Calculated properties

Compound & Symmetry & System & Functional & Remark & Result & observed \\
\hline
PtS$_{2}$Se$_{2}$Zr & Pm & 2D sheet, 2-layer slab & PET-OMAD-S+D3(BJ) (machine-learned potential) & - & energy of cleavage 0.8 J m⁻² & - \\
Al$_{2}$As$_{3}$Ga & P3m1 & (11-20) surface plane, thickness t = 8.0 Å & PET-MAD-S 1.6 (machine-learned potential) & - & surface energy σ 0.8 J m⁻² & - \\
SeTa$_{2}$ & P4/nmm & B$_{\mathrm{i}}^{0}$ center, in the tantalum-rich limit, using a cell of 24 atoms & PET-OMat-S (machine-learned potential) & doubtful: it includes the strain energy of another functional's geometry & formation enthalpy 1.0 eV & - \\
KSe$_{2}$Ti & R3m & (11-20) surface plane, thickness t = 3.7 Å & MACE-MPA-0 (machine-learned potential) & - & surface energy σ 0.2 J m⁻² & - \\
Pb$_{2}$SSe & R-3m & (10-10) surface plane, thickness t = 4.9 Å & PBEsol & - & ionisation energy 4.8 eV & - \\
tetragonal PbTiO3 & P4mm & neutral Pb vacancy, under +2% of biaxial strain in the (001) plane, 40-atom cell, from the pure elements & r2SCAN & - & formation enthalpy 5.1 eV & - \\
rutile HfO2 & P42/mnm & (001) surface, 9.6 Å film & vdW-DF-C09 & - & E$_{vac}$ − E$_{CBM}$ 1.9 eV & HfO2 (phase not stated): electron affinity 2.5 eV \\
CdMgSTe & P3m1 & (11-20) surface plane, thickness t = 4.3 Å & PBEsol+D3(BJ) & - & computed direct band gap 2.883 eV & - \\
MoSTe & P3m1 & Sb$_{\mathrm{Te}}$ center (site 3 of 4), 1 in every 12 substituted & PBE+D3(BJ) & - & energy of substitution 1.0 eV & - \\
Ba$_{2}$O$_{9}$SrTi$_{2}$Zr & P-3m1 & - & MACE-MPA-0+D3(BJ) (machine-learned potential) & - & volume per atom 13 Å³/atom & - \\
face-centered cubic Rh & - & (111) surface plane, thickness t = 10.9 Å & PBEsol & - & average nearest-neighbor distance 2.647 Å; vertical distance between the film's topmost and bottommost nuclei 8.648 Å; shortest nearest-neighbor distance 2.641 Å & - \\
orthorhombic MgGeN2 & Pna21 & (100) surface, 11.0 Å film & HSE03 & - & E$_{vac}$ − E$_{CBM}$ 3.2 eV & - \\
CdCl$_{6}$Sn$_{2}$ & P-31m & - & PBEsol & - & K$_{0}$ 39 GPa & - \\
Co$_{2}$NiSi$_{4}$Ti$_{2}$ & P3m1 & (11-20) surface plane, thickness t = 3.7 Å & PBEsol & - & vacuum work function 3.8 eV & - \\
C15 Pt$_{2}$Y & - & - & LDA & doubtful & DOS within ~0.4 eV of E$_{F}$ 0.590 states/eV per atom & - \\
As$_{3}$Ga$_{2}$In$_{2}$Sb & Amm2 & - & PBE & - & computed energy band gap 0.0 eV & - \\
Br$_{2}$Pb & P3m1 & - & r²SCAN+rVV10 & - & a-axis lattice constant 4.409 Å; c-axis length 18.78 Å & - \\
O$_{4}$TiZr & Pmc2$_{1}$ & (110) surface plane, thickness t = 7.1 Å & PBEsol & - & ionisation energy 7.5 eV & - \\
corundum-type O$_{3}$Ti$_{2}$ & - & (0001) surface plane, thickness t = 4.7 Å & LDA & doubtful: it includes the strain energy of another functional's geometry & surface energy σ 1.4 J m⁻² & - \\
Bi$_{3}$Sb$_{3}$Se$_{4}$Te$_{5}$ & - & Se$_{\mathrm{Te}}^{0}$ center (site 5 of 5) in a sheet, supercell of 30 atoms & LDA & doubtful & E$_{vac}$ − E$_{CBM}$ 4.8 eV & - \\
SnSiGe2 & Pm & neutral Ge vacancy (site 6 of 6), 24-atom cell, from the pure elements & PBEsol & - & formation enthalpy 1.5 eV & - \\
T′-CuLa$_{2}$O$_{4}$ & I4/mmm & - & PBE & doubtful & DOS within ~0.2 eV of E$_{F}$ 0.120 states/eV per atom & - \\
SZr & P4/nmm & - & PBEsol & - & DOS within ~0.2 eV of E$_{F}$ 0.646 states/eV per atom & - \\
ScBC & P63/mmc & neutral B vacancy, 24-atom cell & r2SCAN & - & average outward relaxation of the first-neighbor shell around the defect 0.069 Å; greatest distance moved by any host atom 0.091 Å & - \\